Task: estimate the r2SCAN+U result for Rb3Ba2PuO6 in C2/m.
Answer: average volume of rubidium atoms by Bader partitioning 26.1 Å^3, average volume of barium atoms by Bader partitioning 25.0 Å^3, average volume of plutonium atoms by Bader partitioning 15.2 Å^3 and average volume of oxygen atoms by Bader partitioning 16.8 Å^3

Q: What does DFT (r2SCAN) give for Ba3AuIn in Fmmm?
A: The average volume of barium atoms by Bader partitioning is 32.8 Å^3, the average volume of gold atoms by Bader partitioning is 41.5 Å^3 and the average volume of indium atoms by Bader partitioning is 51.6 Å^3.

Q: What does r2SCAN+U give for ordered MgW0.5Mo0.5O3 in P21/c?
A: The average volume of magnesium atoms by Bader partitioning is 5.0 Å^3, the average volume of tungsten atoms by Bader partitioning is 9.6 Å^3, the average volume of molybdenum atoms by Bader partitioning is 12.3 Å^3 and the average volume of oxygen atoms by Bader partitioning is 12.7 Å^3.

Q: What does DFT (r2SCAN) give for RuNb3S6 in P6322?
A: The average volume of ruthenium atoms by Bader partitioning is 13.9 Å^3, the average volume of niobium atoms by Bader partitioning is 13.1 Å^3 and the average volume of sulfur atoms by Bader partitioning is 20.0 Å^3.

Q: What does r2SCAN+rVV10 give for NaMnBi in P4/nmm?
A: The average volume of sodium atoms by Bader partitioning is 10.6 Å^3, the average volume of manganese atoms by Bader partitioning is 17.5 Å^3 and the average volume of bismuth atoms by Bader partitioning is 49.0 Å^3.

Task: estimate the DFT (r2SCAN) result for BiP5 in P21/m.
Answer: average volume of bismuth atoms by Bader partitioning 25.6 Å^3 and average volume of phosphorus atoms by Bader partitioning 21.5 Å^3

Q: What does r2SCAN+U give for Cs5PuO6 in C2/m?
A: The average volume of cesium atoms by Bader partitioning is 34.3 Å^3, the average volume of plutonium atoms by Bader partitioning is 13.3 Å^3 and the average volume of oxygen atoms by Bader partitioning is 16.2 Å^3.

Q: What does DFT (r2SCAN) give for YCo5P3 in Cmcm?
A: The average volume of yttrium atoms by Bader partitioning is 14.7 Å^3, the average volume of cobalt atoms by Bader partitioning is 10.8 Å^3 and the average volume of phosphorus atoms by Bader partitioning is 14.8 Å^3.

Task: estimate the DFT (r2SCAN) result for Ir2Al8Si in C2/m.
Answer: average volume of iridium atoms by Bader partitioning 39.1 Å^3, average volume of aluminum atoms by Bader partitioning 7.7 Å^3 and average volume of silicon atoms by Bader partitioning 25.8 Å^3

Q: What does r2SCAN+U+rVV10 give for Fe(NH3)3F3 in P21/c?
A: The average volume of iron atoms by Bader partitioning is 7.7 Å^3, the average volume of nitrogen atoms by Bader partitioning is 16.1 Å^3, the average volume of hydrogen atoms by Bader partitioning is 3.0 Å^3 and the average volume of fluorine atoms by Bader partitioning is 15.7 Å^3.

Q: What does r2SCAN+rVV10 give for C11H8N3NiS4 in P-1?
A: The average volume of nickel atoms by Bader partitioning is 14.1 Å^3, the average volume of carbon atoms by Bader partitioning is 11.0 Å^3, the average volume of nitrogen atoms by Bader partitioning is 19.0 Å^3, the average volume of hydrogen atoms by Bader partitioning is 5.6 Å^3 and the average volume of sulfur atoms by Bader partitioning is 27.7 Å^3.

Q: What does DFT (r2SCAN) give for Hf3ZrBN3 in Pm-3m?
A: The average volume of hafnium atoms by Bader partitioning is 11.5 Å^3, the average volume of zirconium atoms by Bader partitioning is 11.4 Å^3, the average volume of boron atoms by Bader partitioning is 14.2 Å^3 and the average volume of nitrogen atoms by Bader partitioning is 12.6 Å^3.

Q: What does DFT (r2SCAN) give for ZrPd4Pt3 in Immm?
A: The average volume of zirconium atoms by Bader partitioning is 11.4 Å^3, the average volume of palladium atoms by Bader partitioning is 15.2 Å^3 and the average volume of platinum atoms by Bader partitioning is 17.7 Å^3.

Task: estimate the DFT (r2SCAN) result for ScHf3C2Se2 in P3m1.
Answer: average volume of scandium atoms by Bader partitioning 10.2 Å^3, average volume of hafnium atoms by Bader partitioning 12.7 Å^3, average volume of carbon atoms by Bader partitioning 15.7 Å^3 and average volume of selenium atoms by Bader partitioning 24.0 Å^3

Q: What does DFT (r2SCAN) give for Sr2Pd3O8 in C2/m?
A: The average volume of strontium atoms by Bader partitioning is 17.7 Å^3, the average volume of palladium atoms by Bader partitioning is 11.4 Å^3 and the average volume of oxygen atoms by Bader partitioning is 13.7 Å^3.

Task: estimate the DFT (r2SCAN) result for ZrTiAuIn in P4mm.
Answer: average volume of zirconium atoms by Bader partitioning 16.5 Å^3, average volume of titanium atoms by Bader partitioning 12.3 Å^3, average volume of gold atoms by Bader partitioning 23.9 Å^3 and average volume of indium atoms by Bader partitioning 24.9 Å^3